First-principles data

With r²SCAN, we obtain for monoclinic HKO8P2Zr (space group P2/c, no. 13) a size of the H NMR quadrupolar coupling C_Q of 0.115 MHz and a maximum hydrogen nuclear quadrupole resonance (NQR) frequency of 0.090 MHz.
Calculations on monoclinic lithium cobalt chloride LiCoCl3 (space group P2_1/m, no. 11) with r2SCAN+U+rVV10 yield a size of the Co NMR quadrupolar coupling C_Q of 4.97 MHz and a maximum cobalt nuclear quadrupole resonance (NQR) frequency of 1.03 MHz.
Calculations on Ti4TaRu (space group C2/m) with r²SCAN yield a size of the Ru NMR quadrupolar coupling C_Q of 62.1 MHz and a maximum ruthenium nuclear quadrupole resonance (NQR) frequency of 18.4 MHz.
Calculations on tetragonal intermetallic ScCo4Sn6 (space group I-42m, no. 121) with r²SCAN yield a size of the Co NMR quadrupolar coupling C_Q of 17.9 MHz and a maximum cobalt nuclear quadrupole resonance (NQR) frequency of 3.83 MHz.
With r2SCAN+rVV10, we obtain for hexagonal As4AtKO6 (space group P6/mmm, no. 191) a size of the As NMR quadrupolar coupling C_Q of 181 MHz, a maximum arsenic nuclear quadrupole resonance (NQR) frequency of 90.3 MHz, an EFG V_zz (O) of 10.2 ×10²¹ V/m², a (V_xx − V_yy)/V_zz at the O site of 0.85, a size of the O NMR quadrupolar coupling C_Q of 6.29 MHz and a maximum oxygen nuclear quadrupole resonance (NQR) frequency of 1.70 MHz.
Calculations on monoclinic Ge2O6SrZn (space group C2/c, no. 15) with r²SCAN yield a size of the Zn NMR quadrupolar coupling C_Q of 25.3 MHz, a maximum zinc nuclear quadrupole resonance (NQR) frequency of 7.54 MHz, an EFG V_zz (Ge) of -6.82 ×10²¹ V/m², a (V_xx − V_yy)/V_zz at the Ge site of 0.27, a size of the Ge NMR quadrupolar coupling C_Q of 32.3 MHz and a maximum germanium nuclear quadrupole resonance (NQR) frequency of 5.35 MHz.
Calculations on trigonal barium zinc vanadium oxide BaZn2V2O8 (space group P-3, no. 147) with r²SCAN yield a size of the Zn NMR quadrupolar coupling C_Q of 4.63 MHz, a maximum zinc nuclear quadrupole resonance (NQR) frequency of 1.39 MHz, an EFG V_zz (V) of -1.44 ×10²¹ V/m², a (V_xx − V_yy)/V_zz at the V site of 0.00, a size of the V NMR quadrupolar coupling C_Q of 1.80 MHz and a maximum vanadium nuclear quadrupole resonance (NQR) frequency of 0.387 MHz.
Calculations on trigonal mercury gallium bromide HgGaBr (space group P3m1, no. 156) with r2SCAN+rVV10 yield a size of the Br NMR quadrupolar coupling C_Q of 47.0 MHz and a maximum bromine nuclear quadrupole resonance (NQR) frequency of 23.5 MHz.
Calculations on tetragonal lanthanum indium germanide LaIn2Ge (space group P4/mmm, no. 123) with r²SCAN yield a size of the In NMR quadrupolar coupling C_Q of 148 MHz, a maximum indium nuclear quadrupole resonance (NQR) frequency of 23.0 MHz, an EFG V_zz (Ge) of 16.2 ×10²¹ V/m², a (V_xx − V_yy)/V_zz at the Ge site of 0.00, a size of the Ge NMR quadrupolar coupling C_Q of 76.9 MHz and a maximum germanium nuclear quadrupole resonance (NQR) frequency of 12.8 MHz.
Calculations on hexagonal intermetallic Mg3Rh2IrIn3 (space group P-62m, no. 189) with r²SCAN yield a size of the In NMR quadrupolar coupling C_Q of 132 MHz and a maximum indium nuclear quadrupole resonance (NQR) frequency of 20.5 MHz.
With r²SCAN, we obtain for tetragonal titanium copper silicide TiCuSi2 (space group P4/nmm, no. 129) a size of the Cu NMR quadrupolar coupling C_Q of 3.72 MHz and a maximum copper nuclear quadrupole resonance (NQR) frequency of 1.86 MHz.
Calculations on Pd2Pt8Sb (space group C2/m) with r²SCAN yield a size of the Sb NMR quadrupolar coupling C_Q of 46.4 MHz and a maximum antimony nuclear quadrupole resonance (NQR) frequency of 12.7 MHz.
Calculations on orthorhombic AsCuO5Zn (space group Pnnm, no. 58) with r²SCAN yield a size of the Zn NMR quadrupolar coupling C_Q of 12.2 MHz, a maximum zinc nuclear quadrupole resonance (NQR) frequency of 3.43 MHz, an EFG V_zz (As) of 11.5 ×10²¹ V/m², a (V_xx − V_yy)/V_zz at the As site of 0.30, a size of the As NMR quadrupolar coupling C_Q of 86.1 MHz and a maximum arsenic nuclear quadrupole resonance (NQR) frequency of 43.7 MHz.
Calculations on tetragonal intermetallic TaNbRh2 (space group P4/mmm, no. 123) with r²SCAN yield a size of the Nb NMR quadrupolar coupling C_Q of 3.44 MHz, a maximum niobium nuclear quadrupole resonance (NQR) frequency of 0.574 MHz, an EFG V_zz (Rh) of 2.76 ×10²¹ V/m² and a (V_xx − V_yy)/V_zz at the Rh site of 0.04.
With r²SCAN, we obtain for tetragonal magnesium hafnium tungsten oxide MgHfWO6 (space group P4_2nm, no. 102) a size of the Hf NMR quadrupolar coupling C_Q of 961 MHz, a maximum hafnium nuclear quadrupole resonance (NQR) frequency of 206 MHz, an EFG V_zz (W) of -10.1 ×10²¹ V/m² and a (V_xx − V_yy)/V_zz at the W site of 0.58.
With r²SCAN, we obtain for tetragonal scandium aluminum arsenide Sc5Al2As (space group I4/mcm, no. 140) a size of the As NMR quadrupolar coupling C_Q of 60.2 MHz and a maximum arsenic nuclear quadrupole resonance (NQR) frequency of 30.1 MHz.
With r²SCAN, we obtain for tetragonal intermetallic Ti2NiAl (space group P4/mmm, no. 123) a size of the Ni NMR quadrupolar coupling C_Q of 15.6 MHz, a maximum nickel nuclear quadrupole resonance (NQR) frequency of 7.82 MHz, an EFG V_zz (Al) of -2.24 ×10²¹ V/m², a (V_xx − V_yy)/V_zz at the Al site of 0.00, a size of the Al NMR quadrupolar coupling C_Q of 7.95 MHz and a maximum aluminum nuclear quadrupole resonance (NQR) frequency of 2.39 MHz.
Calculations on tetragonal intermetallic V2Pd9In (space group P4/mmm, no. 123) with r²SCAN yield a size of the In NMR quadrupolar coupling C_Q of 41.2 MHz and a maximum indium nuclear quadrupole resonance (NQR) frequency of 6.87 MHz.
Calculations on orthorhombic BCs2HO3 (space group Pnma, no. 62) with r²SCAN yield a size of the B NMR quadrupolar coupling C_Q of 2.41 MHz and a maximum boron nuclear quadrupole resonance (NQR) frequency of 1.31 MHz.
With r2SCAN+rVV10, we obtain for trigonal potassium mercury niobium bromide KHgNbBr6 (space group P-31c, no. 163) a size of the Nb NMR quadrupolar coupling C_Q of 11.7 MHz, a maximum niobium nuclear quadrupole resonance (NQR) frequency of 1.95 MHz, an EFG V_zz (Br) of 18.2 ×10²¹ V/m², a (V_xx − V_yy)/V_zz at the Br site of 0.16, a size of the Br NMR quadrupolar coupling C_Q of 136 MHz and a maximum bromine nuclear quadrupole resonance (NQR) frequency of 68.4 MHz.
With r2SCAN+rVV10, we obtain for orthorhombic potassium lithium lutetium antimonide K2LiLuSb2 (space group Ibam, no. 72) a size of the Li NMR quadrupolar coupling C_Q of 0.055 MHz, a maximum lithium nuclear quadrupole resonance (NQR) frequency of 0.030 MHz, an EFG V_zz (Lu) of 9.49 ×10²¹ V/m², a (V_xx − V_yy)/V_zz at the Lu site of 0.92, a size of the Lu NMR quadrupolar coupling C_Q of 801 MHz and a maximum lutetium nuclear quadrupole resonance (NQR) frequency of 156 MHz.
Calculations on rhombohedral intermetallic LaRhPd2Ga4 (space group R-3m, no. 166) with r²SCAN yield a size of the Pd NMR quadrupolar coupling C_Q of 23.7 MHz and a maximum palladium nuclear quadrupole resonance (NQR) frequency of 7.11 MHz.
With r2SCAN+U+rVV10, we obtain for monoclinic C4H8K2N4NiO10 (space group P2_1/c, no. 14) a size of the Ni NMR quadrupolar coupling C_Q of 88.7 MHz and a maximum nickel nuclear quadrupole resonance (NQR) frequency of 44.4 MHz.
With r²SCAN, we obtain for hexagonal intermetallic BaAu2Ga3 (space group P6/mmm, no. 191) a size of the Ga NMR quadrupolar coupling C_Q of 14.6 MHz and a maximum gallium nuclear quadrupole resonance (NQR) frequency of 7.47 MHz.
Calculations on monoclinic C15H17NO2S (space group P2_1, no. 4) with r2SCAN+rVV10 yield a size of the S NMR quadrupolar coupling C_Q of 4.90 MHz and a maximum sulfur nuclear quadrupole resonance (NQR) frequency of 2.50 MHz.
Calculations on Ta2NbRh (space group P4/mmm) with r²SCAN yield a size of the Nb NMR quadrupolar coupling C_Q of 72.7 MHz, a maximum niobium nuclear quadrupole resonance (NQR) frequency of 12.1 MHz, an EFG V_zz (Rh) of -10.3 ×10²¹ V/m² and a (V_xx − V_yy)/V_zz at the Rh site of 0.00.
Calculations on MnPtSbO6 (space group Pc) with r2SCAN+U yield a size of the Sb NMR quadrupolar coupling C_Q of 79.6 MHz and a maximum antimony nuclear quadrupole resonance (NQR) frequency of 21.6 MHz.
Calculations on monoclinic rubidium potassium barium bromide Rb3K2BaBr6 (space group C2/m, no. 12) with r2SCAN+rVV10 yield a size of the Ba NMR quadrupolar coupling C_Q of 7.06 MHz and a maximum barium nuclear quadrupole resonance (NQR) frequency of 3.61 MHz.
Calculations on tetragonal intermetallic HfTi2Ga4 (space group I4/mmm, no. 139) with r²SCAN yield a size of the Ti NMR quadrupolar coupling C_Q of 23.6 MHz, a maximum titanium nuclear quadrupole resonance (NQR) frequency of 5.05 MHz, an EFG V_zz (Ga) of -6.41 ×10²¹ V/m², a (V_xx − V_yy)/V_zz at the Ga site of 0.60, a size of the Ga NMR quadrupolar coupling C_Q of 26.5 MHz and a maximum gallium nuclear quadrupole resonance (NQR) frequency of 14.0 MHz.
With r²SCAN, we obtain for orthorhombic intermetallic HfTaGa (space group Ima2, no. 46) a size of the Ta NMR quadrupolar coupling C_Q of 774 MHz, a maximum tantalum nuclear quadrupole resonance (NQR) frequency of 159 MHz, an EFG V_zz (Ga) of 6.57 ×10²¹ V/m², a (V_xx − V_yy)/V_zz at the Ga site of 0.03, a size of the Ga NMR quadrupolar coupling C_Q of 27.2 MHz and a maximum gallium nuclear quadrupole resonance (NQR) frequency of 13.6 MHz.
Calculations on monoclinic KHSO5·H2O (space group C2/c, no. 15) with r2SCAN+rVV10 yield a size of the S NMR quadrupolar coupling C_Q of 10.2 MHz and a maximum sulfur nuclear quadrupole resonance (NQR) frequency of 5.12 MHz.
With r²SCAN, we obtain for monoclinic intermetallic VFe4Ga (space group C2/m, no. 12) a size of the Ga NMR quadrupolar coupling C_Q of 15.5 MHz and a maximum gallium nuclear quadrupole resonance (NQR) frequency of 7.86 MHz.